Task: estimate the MACE-MPA-0 (machine-learned potential) result for Hf4CO in #10.
Answer: shear modulus (Hill average) 79.30 GPa, Young's modulus (Hill average) 205.5 GPa, Poisson's ratio (Hill average) 0.296, longitudinal speed of sound in a polycrystal 4.586 km/s, transverse speed of sound in a polycrystal 2.471 km/s and elastic Debye temperature 327.2 K

Q: What does DFT (PBEsol) give for VGaO4 in #82?
A: The shear modulus (Hill average) is 8.05 GPa, the Young's modulus (Hill average) is 18.49 GPa, the elastic constant C11 is 31.21 GPa, the elastic constant C12 is -16.00 GPa and the elastic constant C13 is 5.87 GPa.

Task: estimate the PET-OMAD-S+D3(BJ) (machine-learned potential) result for ScAsSe3 in #11.
Answer: shear modulus (Hill average) 24.03 GPa, Young's modulus (Hill average) 60.84 GPa, Poisson's ratio (Hill average) 0.266, longitudinal speed of sound in a polycrystal 3.763 km/s, transverse speed of sound in a polycrystal 2.124 km/s and elastic Debye temperature 250.1 K

Task: estimate the SevenNet-0 (machine-learned potential) result for Ca2HgO3 in R-3m.
Answer: shear modulus (Hill average) 14.17 GPa, Young's modulus (Hill average) 40.08 GPa, elastic constant C11 108.6 GPa, elastic constant C12 48.61 GPa, elastic constant C13 54.39 GPa and elastic constant C33 197.7 GPa

Task: estimate the GFN1-xTB (tight binding) result for Al4GaAs5 in #82.
Answer: shear modulus (Hill average) 28.24 GPa, Young's modulus (Hill average) 73.96 GPa, Poisson's ratio (Hill average) 0.310, Vickers hardness (empirical estimate) 4.264 GPa, longitudinal speed of sound in a polycrystal 4.971 km/s and transverse speed of sound in a polycrystal 2.610 km/s

Q: What does rVV10 give for Sn2TiS5Se in #156?
A: The shear modulus (Hill average) is 21.06 GPa, the Young's modulus (Hill average) is 53.24 GPa, the elastic constant C11 is 117.4 GPa, the elastic constant C12 is 33.60 GPa and the elastic constant C13 is 15.35 GPa.

Q: What does PET-OMat-S (machine-learned potential) give for TaWRu4Rh2 in P4/mmm?
A: The shear modulus (Hill average) is 138.1 GPa, the Young's modulus (Hill average) is 354.3 GPa, the elastic constant C11 is 482.0 GPa, the elastic constant C12 is 116.5 GPa, the elastic constant C13 is 219.0 GPa and the elastic constant C33 is 375.8 GPa.

Q: What does DFT (PBEsol) give for ZnO in F-43m?
A: The shear modulus (Hill average) is 38.79 GPa, the Young's modulus (Hill average) is 107.0 GPa, the elastic constant C11 is 172.1 GPa, the elastic constant C12 is 134.7 GPa and the elastic constant C44 is 62.96 GPa.
As measured, ZnO (P63mc) has a shear modulus of 47 GPa and a Young's modulus of 123 GPa.

Task: estimate the PET-OMat-S (machine-learned potential) result for CuAgLaY in #216.
Answer: shear modulus (Hill average) 15.86 GPa, Young's modulus (Hill average) 43.70 GPa, elastic constant C11 81.88 GPa, elastic constant C12 48.08 GPa, elastic constant C44 15.21 GPa and Poisson's ratio (Hill average) 0.377

Task: estimate the SevenNet-0 (machine-learned potential) result for Ag2CuPd3O6 in #10.
Answer: shear modulus (Hill average) 20.51 GPa, Young's modulus (Hill average) 58.33 GPa, Poisson's ratio (Hill average) 0.422, longitudinal speed of sound in a polycrystal 4.609 km/s, transverse speed of sound in a polycrystal 1.696 km/s and elastic Debye temperature 240.9 K

Task: estimate the DFT (PBEsol) result for AlZnHgSc in #216.
Answer: shear modulus (Hill average) 11.41 GPa, Young's modulus (Hill average) 32.79 GPa, elastic constant C11 91.43 GPa, elastic constant C12 85.14 GPa, elastic constant C44 24.91 GPa and Poisson's ratio (Hill average) 0.437

Q: What does MACE-MPA-0 (machine-learned potential) give for PbMn3 in #99 (remark: doubtful)?
A: The shear modulus (Hill average) is 40.65 GPa, the Young's modulus (Hill average) is 100.8 GPa, the highest zone-centre vibration of the computed cell is 154.6 cm⁻¹, the Poisson's ratio (Hill average) is 0.240, the longitudinal speed of sound in a polycrystal is 3.530 km/s and the transverse speed of sound in a polycrystal is 2.065 km/s.

Q: What does PET-OMat-S (machine-learned potential) give for Al6Rh4NbTa in #139?
A: The shear modulus (Hill average) is 86.49 GPa, the Young's modulus (Hill average) is 221.9 GPa, the highest zone-centre vibration of the computed cell is 372.1 cm⁻¹, the energy of mixing from NbRh2Al3 and TaRh2Al3 in the P4/mmm structure is 1.839 meV/atom, the Poisson's ratio (Hill average) is 0.283 and the longitudinal speed of sound in a polycrystal is 5.967 km/s.

Q: What does DFT (PBEsol) give for InGa2As3 in Imm2?
A: The shear modulus (Hill average) is 35.89 GPa, the Young's modulus (Hill average) is 90.59 GPa, the Poisson's ratio (Hill average) is 0.262, the Vickers hardness (empirical estimate) is 5.419 GPa, the longitudinal speed of sound in a polycrystal is 4.528 km/s and the transverse speed of sound in a polycrystal is 2.571 km/s.

Q: What does PET-MAD-S 1.6 (machine-learned potential) give for Rb2NbSeBrCl4 in I4mm?
A: The shear modulus (Hill average) is 6.89 GPa, the Young's modulus (Hill average) is 17.87 GPa, the elastic constant C11 is 27.18 GPa, the elastic constant C12 is 6.53 GPa, the elastic constant C13 is 11.41 GPa and the elastic constant C33 is 19.31 GPa.

Q: What does PET-OMat-S (machine-learned potential) give for In2SrP2 in #166?
A: The shear modulus (Hill average) is 28.31 GPa, the Young's modulus (Hill average) is 71.44 GPa, the elastic constant C11 is 97.52 GPa, the elastic constant C12 is 21.43 GPa, the elastic constant C13 is 29.64 GPa and the elastic constant C33 is 93.18 GPa.